Calculations on the (101) surface of bismuth indate (space group Pnma) with DFT-r2SCAN yield an ionization energy of 5.08 eV.
With DFT-r2SCAN, we obtain for the (110) surface of gallium mononitride (space group Pm-3n) an ionization energy of 5.75 eV. In experiments on GaN (P63mc), the ionisation energy is 7.5 eV (p-type; sum of electron affinity and band gap).
Calculations on the (010) surface of LaErSc₂O₆ (space group Pmc2₁) with DFT-r2SCAN (remark: 4f levels left out) yield an ionization energy of 5.47 eV.
Calculations on the (010) surface of Cd2SbAs (space group Pca21) with r2SCAN+rVV10 yield an ionization energy of 4.65 eV.